Calculated properties

r2SCAN+U predicts that In1 Mo1 O4 (C2/c, no. 15) (evaluated at temperature T = 600 K) has a lattice thermal conductivity along the a axis within a single 100 nm grain of 3.0 W/m-K, a b-axis lattice thermal conductivity of a single 100 nm grain of 1.7 W/m-K and a lattice contribution to the thermal conductivity along c within one grain of size 100 nm of 3.0 W/m-K. DFT-r2SCAN gives half-Heusler ScPdSb (evaluated at temperature T = 600 K) a κ_lat of 6.2 W/m-K, an isotope-pure lattice thermal conductivity (LTC) of 6.3 W/m-K, a κph with boundary scattering for 100 nm grains of 4.3 W/m-K, a lattice contribution to the thermal diffusivity of 3.2 mm²/s, a heat capacity at constant volume (Cv) of 1.92 MJ/(m³ K) and an anharmonic linewidth/frequency (heat-capacity-weighted, %) of 1.1. DFT-r2SCAN predicts that YP5O14 (C2/c) (at 600 K) has a size of cubic forces relative to harmonic forces in per cent for classical thermal motion of 18, a percentage share of four-phonon interactions in the scattering of heat-conducting phonons of 34 and a percent of lattice heat conduction due to interband phonon tunneling of 66. PBEsol+SOC predicts that C3 Hf1 Zr2 (P-3m1, no. 164) has a plasma frequency ωp of 3.2 eV, a vF,rms of 0.63 ×10⁶ m/s, a logarithmic moment ωln of the Eliashberg function of 42 meV, an α²F(ω)/ω-weighted RMS phonon energy of 52 meV, an Eliashberg function moment 2∫ω α²F(ω) dω of 430 meV² and a phonon energy at which the cumulative electron-phonon coupling λ(ω) reaches half its total of 58 meV.